DFT results

With LDA, we obtain for CsRb2CdF5 in Immm a calculated minimum direct band gap of 4.477 eV.